{"compound": "Er2SbSe", "space_group": "R-3m, #166", "system": "with the lattice vectors of Sc2SbSe", "method": "DFT-PBEsol", "mean NN distance [angstrom]": 2.771, "mean distance d_avg of the 6 nearest atoms from the Er site [angstrom]": 2.801}
{"compound": "Ru4Ni5", "space_group": "I4/mmm", "system": "on the lattice of Fe4Ni5", "method": "DFT (r2SCAN)", "mean NN distance [angstrom]": 2.483, "mean distance d_avg of the 12 nearest atoms from the Ru site [angstrom]": 2.517}
{"compound": "barium calcium manganese oxide BaCaMnO4", "space_group": "I4mm, #107", "system": "uniaxial ε_[001] = +1.5%, ε⊥ = 0", "method": "hybrid DFT (HSE06)", "mean NN distance [angstrom]": 2.079, "shortest Ca–neighbor distance in the first coordination shell [angstrom]": 2.435, "maximum distance from Ca to its first-shell neighbors [angstrom]": 2.990}
{"compound": "Ba4Ca2SnGeTe8", "space_group": "C2/m, #12", "system": "sheared by +1.5% between the [001] and [010] axes", "method": "DFT (r2SCAN)", "mean NN distance [angstrom]": 3.251, "shortest Ca–neighbor distance in the first coordination shell [angstrom]": 3.204, "maximum distance from Ca to its first-shell neighbors [angstrom]": 3.265}
{"compound": "Ta-Co-W compound Ta4CoW5", "space_group": "P4/mmm, #123", "system": "with the lattice vectors of Ta4NbW5", "method": "DFT (r2SCAN)", "mean NN distance [angstrom]": 2.775, "mean distance d_avg of the 8 nearest atoms from the Co site [angstrom]": 2.690}
{"compound": "tin monosulfide (SnS)", "space_group": "P21/m, #11", "system": "+3% biaxial strain parallel to (010), zero out-of-plane strain", "method": "hybrid DFT (HSE06)", "mean NN distance [angstrom]": 2.626, "shortest S–neighbor distance in the first coordination shell [angstrom]": 2.626, "maximum distance from S to its first-shell neighbors [angstrom]": 3.407}
{"compound": "Ir2Sb5O12", "space_group": "C2/m, #12", "system": "with the lattice vectors of Ir2Bi5O12", "method": "DFT-PBEsol", "mean NN distance [angstrom]": 2.075, "first-shell ⟨d⟩ at the Sb site [angstrom]": 2.425}
{"compound": "Ge6SnTe8", "space_group": "R-3, #148", "system": "sheared by +0.75% between the [11-20] and [0001] axes", "method": "r2SCAN+rVV10", "mean NN distance [angstrom]": 2.733, "shortest Sn–neighbor distance in the first coordination shell [angstrom]": 2.966, "maximum distance from Sn to its first-shell neighbors [angstrom]": 2.968}
{"compound": "monoclinic barium bismuthate", "space_group": "C2/m, #12", "system": "sheared by +1.8% between the [010] and [100] axes", "method": "DFT (r2SCAN)", "mean NN distance [angstrom]": 2.262, "shortest Ba–neighbor distance in the first coordination shell [angstrom]": 2.698, "maximum distance from Ba to its first-shell neighbors [angstrom]": 2.899}
{"compound": "CuNiSn", "space_group": "P-62m", "system": "on the lattice of PdNiSn", "method": "DFT (r2SCAN)", "mean NN distance [angstrom]": 2.576, "mean distance d_avg of the 13 nearest atoms from the Cu site [angstrom]": 2.880}
{"compound": "Ti-Rh compound TiRh7", "space_group": "Fm-3m, #225", "system": "+2% biaxial strain parallel to (110), zero out-of-plane strain", "method": "DFT (r2SCAN)", "mean NN distance [angstrom]": 2.693, "shortest Ti–neighbor distance in the first coordination shell [angstrom]": 2.693, "maximum distance from Ti to its first-shell neighbors [angstrom]": 2.747}
{"compound": "Ir-Pd compound IrPd2", "space_group": "Pnma, #62", "system": "with the lattice vectors of CoPd2", "method": "DFT-PBEsol", "mean NN distance [angstrom]": 2.624, "mean distance d_avg of the 12 nearest atoms from the Ir site [angstrom]": 2.660}
{"compound": "Li2HCl", "space_group": "R-3m, #166", "system": "+3% biaxial strain parallel to (0001), zero out-of-plane strain", "method": "DFT-PBEsol", "mean NN distance [angstrom]": 2.347, "shortest Li–neighbor distance in the first coordination shell [angstrom]": 2.302, "maximum distance from Li to its first-shell neighbors [angstrom]": 2.482}
{"compound": "lead vanadium fluoride PbVF6", "space_group": "R-3, #148", "system": "with the lattice vectors of PbMoF6", "method": "DFT-PBEsol", "mean NN distance [angstrom]": 1.922, "mean distance d_avg of the 6 nearest atoms from the V site [angstrom]": 1.846}
{"compound": "InAl3SbAs3", "space_group": "P3m1, #156", "system": "+2% biaxial strain parallel to (0001), zero out-of-plane strain", "method": "hybrid DFT (HSE06)", "mean NN distance [angstrom]": 2.521, "shortest In–neighbor distance in the first coordination shell [angstrom]": 2.629, "maximum distance from In to its first-shell neighbors [angstrom]": 2.840}
{"compound": "titanium zirconium ruthenium nitride Ti2ZrRuN4", "space_group": "P-6m2, #187", "system": "with the lattice vectors of Ti2MoRuN4", "method": "DFT (r2SCAN)", "mean NN distance [angstrom]": 2.110, "mean distance d_avg of the 6 nearest atoms from the Zr site [angstrom]": 2.251}
{"compound": "Ba2MgSeO6", "space_group": "Fm-3m, #225", "system": "+2.4% biaxial strain parallel to (001), zero out-of-plane strain", "method": "DFT (r2SCAN)", "mean NN distance [angstrom]": 2.079, "shortest Mg–neighbor distance in the first coordination shell [angstrom]": 2.134, "maximum distance from Mg to its first-shell neighbors [angstrom]": 2.228}
{"compound": "NiAs-type aluminum arsenide", "system": "uniaxial ε_[0001] = +2%, ε⊥ = 0", "method": "DFT (r2SCAN)", "mean NN distance [angstrom]": 2.642, "shortest Al–neighbor distance in the first coordination shell [angstrom]": 2.642, "maximum distance from Al to its first-shell neighbors [angstrom]": 2.642}
{"compound": "HfTaAl", "space_group": "P63/mmc", "system": "on the lattice of HfZrAl", "method": "DFT (r2SCAN)", "mean NN distance [angstrom]": 2.856, "mean distance d_avg of the 14 nearest atoms from the Ta site [angstrom]": 3.140}
{"compound": "Ta-Ti-Pt compound TaTi5Pt2", "space_group": "P-4m2, #115", "system": "with the lattice vectors of TaTi5Fe2", "method": "DFT-PBEsol", "mean NN distance [angstrom]": 2.496, "mean distance d_avg of the 12 nearest atoms from the Pt site [angstrom]": 2.730}
{"compound": "vanadium chromium silicide V4CrSi3", "space_group": "I4/mcm, #140", "system": "with the lattice vectors of Mo4CrSi3", "method": "DFT (r2SCAN)", "mean NN distance [angstrom]": 2.487, "mean distance d_avg of the 15 nearest atoms from the V site [angstrom]": 2.844}
{"compound": "TiNbF6", "space_group": "Fm-3m", "method": "DFT (r2SCAN)", "remark": "doubtful: a missing or small moment may come from starting with too little spin, or none", "mean NN distance [angstrom]": 2.006}
{"compound": "vanadium tin platinum selenide VSn2PtSe8", "space_group": "P3m1, #156", "system": "uniaxial ε_[0001] = +1.6%, ε⊥ = 0", "method": "rVV10", "mean NN distance [angstrom]": 2.670, "shortest V–neighbor distance in the first coordination shell [angstrom]": 2.590, "maximum distance from V to its first-shell neighbors [angstrom]": 2.617}
{"compound": "Mn3Cu2Ag3", "space_group": "Immm", "system": "on the lattice of Mn3Cu2Zn3", "method": "DFT (r2SCAN)", "mean NN distance [angstrom]": 2.582, "mean distance d_avg of the 12 nearest atoms from the Ag site [angstrom]": 2.703}